DFT results

crystal & space group & system & method & d$_{min}$(Pb–S), q = +2 [Å] & off-center distance of the Pb dopant, charge state +2 [Å] & d$_{min}$(Pb–S), q = +1 [Å] & off-center distance of the Pb dopant, charge state +1 [Å] \\
\hline
zinc-blende ZnS & F-43m & Pb on Zn's site & r2SCAN & 2.51 & 0.06 & 2.60 & 0.05 \\